Simulation summary

DFT (r2SCAN) predicts that the (100) surface of TiIrAl2 (I-4m2, #119) (9.7 Å film) has a mean nearest-neighbour distance of 2.619 Å, a separation of the film's two opposite outermost atomic planes of 8.022 Å and a minimum interatomic distance of 2.562 Å.